Calculated properties

Formula	Symmetry	Theory	Energy of formation [eV per atom]
BaTiAs2O8	P-3m1	DFT (PBEsol)	-2.11
lanthanum aluminum silicide LaAlSi2	P-3m1, no. 164	SevenNet-l3i5 (machine-learned potential)	-0.53